First-principles data

[PET-OMAD-S (machine-learned potential)] TiPd2Sb (titanium palladium antimonide) (No. 123): bulk modulus B0 = 153 GPa
[DFT-HSE06] CoPdNi2 (P4/mmm) (remark: doubtful: it relaxed to a cell whose proportions differ from the given one's by over 8%): bulk modulus B0 = 147 GPa
[DFT (LDA)] ordered AlAs0.25Sb0.75 (No. 156): bulk modulus B0 = 60 GPa
[DFT-HSE06] ZrCu2Ge2 (I4/mmm): bulk modulus B0 = 130 GPa
[DFT-HSE06] NbPtNi4 intermetallic (No. 216): bulk modulus B0 = 250 GPa
[HSE06+D3(BJ)] ordered Ba1.5Sr0.5TeBr2 (No. 6): bulk modulus B0 = 20 GPa
[DFT-PBEsol] CoIrPt8 intermetallic (No. 83): bulk modulus B0 = 289 GPa
[MACE-MPA-0 (machine-learned potential)] BeZn4S4Te (R3m): bulk modulus B0 = 64 GPa
[PET-OMAD-S (machine-learned potential)] Na4KH5 (R-3m): bulk modulus B0 = 19 GPa
[rVV10] ordered BiSeI0.25Br0.75 (No. 8): bulk modulus B0 = 23 GPa
[SevenNet-l3i5 (machine-learned potential)] K2CaPbO4 (P2/m): bulk modulus B0 = 66 GPa
[DFT-PBEsol] Ba2AlAu intermetallic (No. 156): bulk modulus B0 = 16 GPa